First-principles data

Within PET-OMAD-S (machine-learned potential), tetragonal Sn4PbTe5 [I4/m] is found to have a bulk modulus of 45 GPa.

Within MACE-MPA-0 (machine-learned potential), YV2Al4 [I4/mmm] is found to have a bulk modulus of 104 GPa.

tetragonal Co4AgIr [P4/mmm] was studied in PET-OMat-S (machine-learned potential), where its bulk modulus equals 158 GPa.

Within MACE-MPA-0+D3(BJ) (machine-learned potential), rhombohedral CdHg3BeTe5 [R3m] is found to have a bulk modulus of 43 GPa.

Within PBEsol, In4AlP3Sb2 [I-4m2] is found to have a bulk modulus of 58 GPa.

Within r2SCAN, In4B3P6Sb [R3m] is found to have a bulk modulus of 81 GPa.

Within HSE06, cubic TaCoNiGa [F-43m] (in the TaCoNiAl lattice) is found to have a bulk modulus of 225 GPa.

Within PBEsol, tetragonal CuNb2Sb3 [P-4m2] is found to have a bulk modulus of 135 GPa.

tetragonal RbMg4Sb3 [P4/mmm] was studied in AM05, where its bulk modulus equals 21 GPa.

Within SevenNet-l3i5 (machine-learned potential), tetragonal Ba6SiGeO2 [P4/mmm] is found to have a bulk modulus of 39 GPa.

tetragonal Fe3PdNi12 [P4/mmm] was studied in PBEsol, where its bulk modulus equals 223 GPa.

Pb2CdS2Se [C2/m] was studied in PET-MAD-S 1.6 (machine-learned potential), where its bulk modulus equals 57 GPa.

hexagonal Cu9InSn2 [P-6m2] was studied in PET-OMat-S (machine-learned potential), where its bulk modulus equals 86 GPa.

Fe3Ni [Cmmm] was studied in PBEsol, where its bulk modulus equals 186 GPa.

orthorhombic Sn5S3Se2 [Immm] was studied in PBEsol, where its bulk modulus equals 59 GPa.

Within MACE-MPA-0 (machine-learned potential), orthorhombic Zr5TiGa2C2 [Amm2] is found to have a bulk modulus of 133 GPa.

TiAl3-type VPt3 was studied in HSE06, where its bulk modulus equals 224 GPa.

orthorhombic SrPdIrAl5 [Imm2] was studied in PBEsol, where its bulk modulus equals 83 GPa.

TaCo2Al5 [I4/mmm] (at 6 GPa) was studied in EAM (force field) (remark: doubtful: it relaxed to a cell whose proportions differ from the given one's by over 8%), where its bulk modulus equals 150 GPa.

hexagonal Ti2Cd [P63/mmc] was studied in PBEsol, where its bulk modulus equals 99 GPa.

Within HSE06+D3(BJ), AsSeF [P21] is found to have a bulk modulus of 18 GPa.

Within rev-vdW-DF2, cubic Ir7Ga [Fm-3m] is found to have a bulk modulus of 333 GPa.

Within r2SCAN, monoclinic As2InSe4Cl [C2/m] is found to have a bulk modulus of 30 GPa.

Within r2SCAN, tetragonal ZrInAl2 [P4/mmm] is found to have a bulk modulus of 100 GPa.

Within MACE-MPA-0 (machine-learned potential), monoclinic Ba2Mg4CoPt [Pm] is found to have a bulk modulus of 35 GPa.

Within HSE06, tetragonal Zn4MnSe4Te [I-4] is found to have a bulk modulus of 56 GPa.

Within r2SCAN, monoclinic Sr2Au2InGa5 [C2] (in the Sr2Zn2InGa5 lattice) is found to have a bulk modulus of 76 GPa.

Within PET-OMat-S (machine-learned potential), CdTaNi2 [P4/mmm] is found to have a bulk modulus of 131 GPa.

tetragonal CrRhPd6 [P4/mmm] was studied in PET-OMat-S (machine-learned potential) (remark: not the ground state), where its bulk modulus equals 110 GPa.

rhombohedral Pt3Cu2 [R-3m] was studied in PET-OMAD-S (machine-learned potential), where its bulk modulus equals 219 GPa.

BaAu3Cu2 [P6/mmm] (on the lattice of BaPt3Cu2) was studied in r2SCAN, where its bulk modulus equals 150 GPa.

Within PBEsol, cubic V7Ir [Im-3m] is found to have a bulk modulus of 230 GPa.